Computed values

We ran LDA on r2SCAN geometries on the coherent (111) twin boundary in SiC in F-43m (rotational twin, εzz = +3% (z normal to the twin plane), with the work term at that fixed stress included) and found that its step in an electron's potential energy across the fault (going towards the cation face) is 0.087 eV.
When the coherent (111) twin boundary in AlAs in F-43m (rotational twin, 2% biaxial compressive strain in-plane) is calculated with PBEsol on r2SCAN geometries, the step in an electron's potential energy across the fault (going towards the cation face) is 0.016 eV.
When the coherent (111) twin boundary in GaAs in F-43m (rotational twin, 2% biaxial compressive strain in-plane) is calculated with PBEsol on r2SCAN geometries, the step in an electron's potential energy across the fault (going towards the cation face) is -0.008 eV.
We ran PBEsol on r2SCAN geometries on the (0001) ESF in InAs in P63mc and found that its step in an electron's potential energy across the fault (going towards the cation face) is -0.022 eV.
We ran LDA on r2SCAN geometries on the twin lamella three spacings thick on (111) in GaN in F-43m (both faces together) and found that its step in an electron's potential energy across the fault (going towards the cation face) is 0.160 eV.
When the intrinsic SF on (111) in CdS in F-43m is calculated with HSE06 on r2SCAN geometries, the step in an electron's potential energy across the fault (going towards the cation face) is 0.079 eV.
When the I3 (T2) fault on the (0001) plane of InP in P63mc is calculated with LDA on r2SCAN geometries, the step in an electron's potential energy across the fault (going towards the cation face) is -0.017 eV.
We ran PBEsol on r2SCAN geometries on the intrinsic SF on (111) in GaP in F-43m (2% biaxial tensile strain in the plane) and found that its step in an electron's potential energy across the fault (going towards the cation face) is 0.000 eV.
We ran LDA on r2SCAN geometries on the intrinsic I2 fault on the (0001) plane in BeO in P63mc (3% out-of-plane tensile strain, with work against the resulting constant stress counted in the energy) and found that its step in an electron's potential energy across the fault (going towards the cation face) is -0.200 eV.
When the intrinsic I2 fault on the (0001) plane in ZnO in P63mc (in-plane biaxial strain of −2% (negative = compressive)) is calculated with LDA on r2SCAN geometries, the step in an electron's potential energy across the fault (going towards the cation face) is -0.087 eV.
We ran HSE06 on r2SCAN geometries on the coherent (111) twin boundary in AlSb in F-43m (rotational twin, εzz = +3% (z normal to the twin plane), with the work term at that fixed stress included) and found that its step in an electron's potential energy across the fault (going towards the cation face) is 0.002 eV.
When the coherent (111) twin boundary in InSb in F-43m (rotation-type twin, compressed by 3% perpendicular to the fault plane, constant-stress enthalpy including the work term) is calculated with LDA on r2SCAN geometries, the step in an electron's potential energy across the fault (going towards the cation face) is 0.000 eV.